1. Fe6Si (R-3m), substitutional Co impurity at the Fe site (Co_Fe) (next to 8 Fe), 1 in 24: r2SCAN+rVV10 (remark: doubtful: it includes the strain energy of another functional's geometry) substitution energy E_sub -0.2 eV
2. Hf2Rh2In (P4/mbm): SevenNet-l3i5 (machine-learned potential) V/N 19 Å3/atom